First-principles data

Task: estimate the MACE-MPA-0 (machine-learned potential) result for a gadolinium dopant on an yttrium site (GdY) (next to 3 Si and 3 Te) in Y8Si3PTe4 (space group R-3m) (1 in 16).
Answer: energy of substitution 0.00 eV

Q: What does MACE-MPA-0 (machine-learned potential) give for PdCuAsO (space group P4/nmm)?
A: The formation enthalpy is -0.32 eV per atom.

Task: estimate the TM result for BaCaTe2 (space group R-3m).
Answer: harmonic mean of the directional hole effective masses 0.377 mₑ

Task: estimate the DFT-r2SCAN result for a neutral gallium-on-cobalt antisite defect (GaCo) in Mg2Co3Ga (space group R-3m) (24-atom cell).
Answer: density of states within about 0.4 eV of the Fermi energy 0.433 states/eV per atom, spin polarisation of the electronic states near the Fermi level -19.10 %, M_tot per cell 15.86 μB and maximum local spin moment 1.703 μB

Q: What does DFT-r2SCAN give for a palladium dopant on a platinum site (PdPt) (10-fold site) in Fe2P-type Pt2Ge (16.7% Pd) (remark: doubtful)?
A: The density of states within about 0.4 eV of the Fermi energy is 0.253 states/eV per atom.

Task: estimate the DFT-PBEsol result for a niobium dopant on a zirconium site (NbZr) in ZrIr2 (space group I4_1/amd) (1 in 8).
Answer: energy of substitution 0.51 eV

Q: What does DFT-r2SCAN give for Hf3Zr6N (010) (space group Cmc2_1) (8.4 Å film)?
A: The surface energy per unit area is 1.86 J/m^2.

Task: estimate the DFT-HSE06 result for a slab cut parallel to the (010) plane of Mg2Zn3Al2 (about 10 Å thick (on the ordered crystal's own axes), with Cd for the outermost Mg).
Answer: E_vac − EF 4.36 eV

Task: estimate the DFT-HSE06 result for Ca5Mg (space group P4/mmm).
Answer: density of states within about 0.4 eV of the Fermi energy 0.829 states/eV per atom

Q: What does SevenNet-0 (machine-learned potential) give for a neutral silicon vacancy (VSi) in ordered MgSn0.5Si0.5N2 (space group P222_1) (32-atom cell, from the pure elements)?
A: The formation energy E_f is 10.78 eV.

Q: What does r2SCAN+D3(BJ) give for a tellurium dopant on a selenium site (TeSe) (next to 2 Pd and 1 Sn) in PdSnSe4 (space group C2/m) (1 in 24)?
A: The a is 11.65 Å, the lattice parameter b is 3.794 Å, the c is 6.495 Å, the average distance from the dopant site to its 3 nearest neighbors is 2.726 Å and the relative change in mean atomic volume is 0.968 %.

Task: estimate the MACE-MPA-0 (machine-learned potential) result for BaLa3Mg10Si6 (space group I4mm).
Answer: polycrystalline transverse sound velocity 3.119 km s⁻¹ and θD^el 359.2 K

Task: estimate the DFT-PBEsol result for TiCuAl5 (space group R3m).
Answer: density of states within about 0.4 eV of the Fermi energy 0.586 states/eV per atom

Q: What does MACE-MPA-0 (machine-learned potential) give for CaAsP (space group Pm)?
A: The bulk elastic modulus is 48 GPa.

Task: estimate the r2SCAN+rVV10 result for the (111) surface of L12 TiIr3 (space group Pm-3m) (6.6 Å film).
Answer: density of states within about 0.2 eV of the Fermi energy 1.062 states/eV per atom

Task: estimate the PET-OMat-S (machine-learned potential) result for ordered Sr1.5Ca0.5GeS4 (space group C2).
Answer: formation enthalpy -1.39 eV per atom

Task: estimate the DFT-HSE06 result for CmCl3 (10-10) (space group P6_3/m) (19.1 Å film).
Answer: total magnetic moment per atom 1.75 μB per atom

Q: What does DFT-HSE06 give for ordered PdNiSn0.75Ge0.25 (space group Cm) (remark: doubtful: it relaxed to a cell whose proportions differ from the given one's by over 8%)?
A: The calculated band-gap energy is 0.00 eV.

Task: estimate the DFT-PBEsol result for Au6In2Bi3Sb (space group Pm).
Answer: density of states within about 0.4 eV of the Fermi energy 0.361 states/eV per atom and formation energy referenced to the Cmcm phases of Au3InBi2 and Au3InSb2 -0.898 meV atom⁻¹

Task: estimate the HSEsol result for La2Pd6B (0001) (space group R-3m) (5.1 Å film) (remark: doubtful: it includes the strain energy of another functional's geometry).
Answer: surface energy per unit area 1.04 J/m^2

Q: What does EAM (force field) give for the (0001) surface of PtPd3Cu3 (space group R-3) (8.7 Å film)?
A: The surface energy per unit area is 1.70 J/m^2.

Task: estimate the DFT-PBEsol result for Ba2AuCu (space group Fm-3m) (remark: without LO-TO splitting).
Answer: top zone-centre optical mode 92 cm⁻¹

Q: What does DFT-HSE06 give for a molybdenum dopant on a zirconium site (MoZr) (site 2 of 4) in Zr5Te6 (space group P-3m1) (1 in 15)?
A: The density of states within about 0.4 eV of the Fermi energy is 0.444 states/eV per atom.

Task: estimate the DFT-PBEsol result for PbClBr (110) (space group Pnma) (7.8 Å film).
Answer: ionization potential (IP) 6.66 eV